First-principles data

At the r2SCAN level, solute Mn at the Σ11 (332) [1-10] symmetric tilt boundary of a bcc Mo bicrystal (on Mo sites, solute coverage 1.07 atoms/nm²) (remark: the functionals differ on the solute's moment) shows a moment on the Mn solute atom of 2.73 μB.
At the PBEsol level, manganese at a coherent Σ3 (111)[1-10] twin boundary in face-centered cubic iridium (on Ir sites, solute coverage 5.21 atoms/nm²) shows a moment on the Mn solute atom of 2.40 μB.